PET-OMat-S (machine-learned potential) gives SrMgPdSn2 (F222) a highest Γ-point phonon frequency of the simulation cell of 256.1 1/cm.
PBEsol predicts that Ba1 Ga3 Ru1 (I4mm) (remark: without LO-TO splitting) has a highest Γ-point phonon frequency of 253 1/cm.